Computed values

formula & space group & case & functional & result \\
\hline
tetragonal La$_{2}$Rh$_{4}$AgSb$_{3}$ & P$\bar{4}$m2, tetragonal & neutral missing lanthanum atom, 30-atom supercell & DFT-PBEsol & density of electronic states g(E) within roughly 0.4 eV on either side of the Fermi level 0.629 states/eV per atom \\
orthorhombic La$_{3}$In$_{2}$ & Immm, orthorhombic & - & SCAN+rVV10 & density of electronic states g(E) within roughly 0.4 eV on either side of the Fermi level 0.792 states/eV per atom \\
monoclinic La$_{2}$Pt$_{8}$P & Cm, monoclinic & neutral lanthanum on the platinum site (site 2 of 5), 33-atom supercell & r2SCAN+SOC & density of electronic states g(E) within roughly 0.4 eV on either side of the Fermi level 0.486 states/eV per atom \\
tetragonal UPS & P4/nmm, tetragonal & neutral missing phosphorus atom, 24-atom supercell & DFT-HSE06 & density of electronic states g(E) within roughly 0.4 eV on either side of the Fermi level 0.288 states/eV per atom; spin polarisation of the electronic states near the Fermi level 37.83 %; max. atomic spin moment m$_{s}$ 2.137 μB \\
Zn$_3$Pd$_2$Ce & No. 191 & nickel replacing zinc, on 1 of 18 sublattice sites & DFT (LDA) & density of electronic states g(E) within roughly 0.4 eV on either side of the Fermi level 1.985 states/eV per atom; spin polarisation of the electronic states near the Fermi level 11.61 %; total spin magnetic moment of the cell 1.293 μB; max. atomic spin moment m$_{s}$ 0.503 μB \\
tetragonal ScPdAuCu & I$\bar{4}$m2, tetragonal & - & HISS & density of electronic states g(E) within roughly 0.4 eV on either side of the Fermi level 0.307 states/eV per atom \\
orthorhombic Pt$_{5}$In$_{2}$Ga & Pbam, orthorhombic & - & DFT-r2SCAN & density of electronic states g(E) within roughly 0.4 eV on either side of the Fermi level 0.300 states/eV per atom; G$_{H}$ 31.26 GPa; VRH Young's modulus 88.79 GPa; mixing energy relative to Pt$_{5}$Ga$_{3}$ and Pt$_{5}$In$_{3}$ in the Pbam structure -8.477 meV/atom; polycrystalline Poisson's ratio ν (Hill average) 0.420; v$_{L}$ (polycrystal) 3.736 km/s \\
monoclinic Ba$_{3}$Au$_{2}$In$_{7}$ & C2/m, monoclinic & neutral missing barium atom (16-fold site), 36-atom supercell & HSE12s & density of electronic states g(E) within roughly 0.4 eV on either side of the Fermi level 0.423 states/eV per atom \\
rhombohedral CeC$_{3}$O$_{6}$H$_{3}$ & R3m, rhombohedral & neutral hydrogen self-interstitial, 26-atom supercell & r2SCAN+SOC & density of electronic states g(E) within roughly 0.4 eV on either side of the Fermi level 0.146 states/eV per atom; total spin magnetic moment of the cell 0.961 μB; max. atomic spin moment m$_{s}$ 0.544 μB; magnitude of the largest atomic orbital magnetic moment 0.170 μB \\
C11b Cr2Al & I4/mmm & - & DFT-PBEsol & density of electronic states g(E) within roughly 0.4 eV on either side of the Fermi level 0.778 states/eV per atom \\
orthorhombic Pd$_{2}$Ge$_{3}$ & Pnma, orthorhombic & cobalt at the palladium position (6-fold site), Co doping level: 12.5% & r2SCAN-L & density of electronic states g(E) within roughly 0.4 eV on either side of the Fermi level 0.335 states/eV per atom \\
tetragonal YGaAl$_{2}$ & P4/mmm, tetragonal & - & HSEsol & density of electronic states g(E) within roughly 0.4 eV on either side of the Fermi level 0.286 states/eV per atom \\
Ag3Al5 & P2/m & neutral Al vacancy (next to 3 Ag and 9 Al), 32-atom cell & TM & density of electronic states g(E) within roughly 0.4 eV on either side of the Fermi level 0.334 states/eV per atom \\
Sc4FeRuPd2 & P4/mmm & - & TM & density of electronic states g(E) within roughly 0.4 eV on either side of the Fermi level 0.393 states/eV per atom \\
hexagonal Ru$_{2}$B$_{3}$ & P6$_{3}$/mmc, hexagonal & chlorine at the boron position (6-fold site), 1 out of 24 & DFT (LDA) & density of electronic states g(E) within roughly 0.4 eV on either side of the Fermi level 0.371 states/eV per atom \\
PdZrMoSe6 & Cm & - & OFR2 & density of electronic states g(E) within roughly 0.4 eV on either side of the Fermi level 0.290 states/eV per atom \\